At the r²SCAN level, Li2CdSnTe3Se (Cm) (remark: without LO-TO splitting) shows a highest optical phonon frequency at Γ of 346 cm⁻¹.
According to SCAN+rVV10, Ba4MgZn (P4/mmm) has an electronic density of states near the Fermi level (within about 0.2 eV) of 0.985 states/eV per atom.
According to r²SCAN, Ti2HfRh3 (P4/mmm) has a V/N of 15.5 Å^3/atom.
At the DD-RSH-CAM level, AgBi3O6 (P2/m) shows a calculated E_g of 1.91 eV.
According to GGA-PBEsol, Mg3Cd4S5Se2 (R3m) has an E_form of -0.92 eV/atom.
At the HSE level, Pt3Au2Cu (P-3m1) (-1.5% uniaxial strain parallel to [1-100]) shows a V/N of 15.3 Å^3/atom.
According to rVV10, GeSbSe3 (R-3) (on the lattice of SiSbSe3) has an average distance from each atom to its closest neighbor of 2.529 Å and an average of the 4 shortest interatomic distances from the Ge site of 2.426 Å.
At the r²SCAN+D3(BJ)-ATM level, lithium oxide (Li2O) (P42/mnm) (under biaxial strain of -1.2% in the (110) plane) shows a calculated smallest direct gap of 4.216 eV.